Calculated properties

- TaAlB (Cmcm, no. 63): r2SCAN+SOC near-Fermi-level density of states (DOS, window half-width ≈ 0.2 eV) 0.314 states/eV per atom
- (100)-oriented LaPd5Al2 surface (I4/mmm, no. 139), 6.2 Å thick film: r2SCAN meta-GGA surface energy 1.40 J/m2
- ordered SnS0.25Se1.75 (Cm, no. 8), two-dimensional crystal, layer count 1: HSE06+D3(BJ) calculated smallest direct gap 1.608 eV, hole conductivity effective mass (directional harmonic mean) 0.344 m_0
- In2TeS (Pmn21): DFT (PBEsol) lowest Γ-point phonon frequency excluding acoustic modes (imaginary reported as negative) 31.69 cm⁻¹
- NbAu2Ag (R3m), (11-20) surface, 7.3 Å film: HSE06 hybrid DFT calculated band gap 0.00 eV
- (101)-oriented CaScAu4 surface (P4/mmm, no. 123), 13.3 Å thick film: r2SCAN+rVV10+SOC near-Fermi-level density of states (DOS, window half-width ≈ 0.2 eV) 0.486 states/eV per atom
- TiAu4 (C2/m, no. 12), Co substitutional on Ti, 1 out of 6: r2SCAN meta-GGA lattice parameter along the a axis 9.199 Å, length of lattice vector b 3.983 Å, cell length c 6.502 Å, average nearest-neighbor distance at the 12-coordinate dopant site 2.861 Å, relative change in volume per atom -0.452 %
- (11-20)-oriented Pt2NiCuAl6 surface (P3m1, no. 156), 8.3 Å thick film: r2SCAN meta-GGA mean nearest-neighbour distance 2.457 Å, height difference between the highest and lowest nuclei in the film 6.444 Å, shortest interatomic distance 2.373 Å